DFT results

| Crystal | Case | Theory | Adhesion energy between the two layers [J m⁻²] |
|---|---|---|---|
| BiSbSe2Te | 2D sheet, double layer, interlayer rotation 180°, Se at the Te top site | PBE+D3(BJ) | 0.390 |